Computed values

With GGA-PBEsol, we obtain for HfSr2S4 (Pbam, no. 55) an isotropic aggregate VS of 2.566 km/s and a Debye temperature from elastic constants of 294.4 K.
With HSEsol, we obtain for SrCaSe4 (P2/c) an isotropic aggregate VS of 1.904 km/s and a Debye temperature from elastic constants of 210.1 K.
With HSE, we obtain for Zr2V (P6/mmm, no. 191) an isotropic aggregate VS of 2.448 km/s and a Debye temperature from elastic constants of 298.5 K.
Calculations on Au3Rh2 (I4/mmm, no. 139) with GGA-PBEsol yield an isotropic aggregate VS of 1.769 km/s and a Debye temperature from elastic constants of 238.0 K.
Calculations on SrGeAs2O8 (C2/m, no. 12) with HSE yield an isotropic aggregate VS of 3.292 km/s and a Debye temperature from elastic constants of 457.4 K.
With r²SCAN, we obtain for RhIr2 (Immm, no. 71) an isotropic aggregate VS of 3.328 km/s and a Debye temperature from elastic constants of 455.1 K.
With PET-OMat-S (machine-learned potential), we obtain for ordered Ta1.5Nb0.5Ru3 (Amm2, no. 38) an isotropic aggregate VS of 2.378 km/s and a Debye temperature from elastic constants of 316.6 K.
With GGA-PBEsol, we obtain for LaAcRb2Se4 (P2/m, no. 10) an isotropic aggregate VS of 1.910 km/s and a Debye temperature from elastic constants of 194.8 K.
Calculations on Ti2MgCaO6 (R3, no. 146) with r²SCAN yield an isotropic aggregate VS of 4.550 km/s and a Debye temperature from elastic constants of 677.2 K.
With BEEF-vdW, we obtain for Cd3BeTeSe3 (R3m, no. 160) an isotropic aggregate VS of 1.851 km/s and a Debye temperature from elastic constants of 202.8 K.
With GGA-PBEsol, we obtain for VCsOBr3Cl (P1, no. 1) an isotropic aggregate VS of 1.008 km/s and a Debye temperature from elastic constants of 107.9 K.
With GGA-PBEsol, we obtain for Mn6Co3MgO16 (P3m1, no. 156) (remark: not the ground state) an isotropic aggregate VS of 3.656 km/s and a Debye temperature from elastic constants of 568.0 K.
Calculations on Ba4SrAu2S7O (Cm) with GGA-PBEsol yield an isotropic aggregate VS of 1.559 km/s and a Debye temperature from elastic constants of 177.6 K.
Calculations on CuAgBi2O4 (C2/m) with PBEsol0 yield an isotropic aggregate VS of 1.592 km/s and a Debye temperature from elastic constants of 206.6 K.
Calculations on RbCsAsBr5 (Imm2, no. 44) with PET-OMat-S (machine-learned potential) yield an isotropic aggregate VS of 1.105 km/s and a Debye temperature from elastic constants of 106.0 K.
With GGA-PBEsol, we obtain for Al6OsFe2Ti2Hf (Cm, no. 8) an isotropic aggregate VS of 2.869 km/s and a Debye temperature from elastic constants of 397.9 K.
With SevenNet-l3i5 (machine-learned potential), we obtain for WTa5Ti2 (C2, no. 5) an isotropic aggregate VS of 1.338 km/s and a Debye temperature from elastic constants of 173.8 K.
With GGA-PBEsol, we obtain for Ca2BaI5Br (Cm, no. 8) an isotropic aggregate VS of 1.185 km/s and a Debye temperature from elastic constants of 113.5 K.
Calculations on K2TiO3 (potassium metatitanate) (Imm2, no. 44) with GGA-PBEsol yield an isotropic aggregate VS of 3.060 km/s and a Debye temperature from elastic constants of 409.0 K.
Calculations on Al6Ag2Fe3Mn (I4mm, no. 107) with PET-OMat-S (machine-learned potential) yield an isotropic aggregate VS of 3.033 km/s and a Debye temperature from elastic constants of 422.0 K.
Calculations on Fr3AtI2Br3Cl3 (Cm, no. 8) with GGA-PBEsol yield an isotropic aggregate VS of 1.014 km/s and a Debye temperature from elastic constants of 100.2 K.
With GGA-PBEsol, we obtain for ordered Rb2PdAs0.5P1.5 (Pm, no. 6) an isotropic aggregate VS of 1.686 km/s and a Debye temperature from elastic constants of 183.1 K.
Calculations on PtCs2P2 (Cmcm, no. 63) with LDA yield an isotropic aggregate VS of 1.421 km/s and a Debye temperature from elastic constants of 153.3 K.
With Stillinger-Weber (force field), we obtain for ordered Zn0.5Hg0.5S0.25Se0.25Te0.5 (Fmm2, no. 42) an isotropic aggregate VS of 1.764 km/s and a Debye temperature from elastic constants of 196.2 K.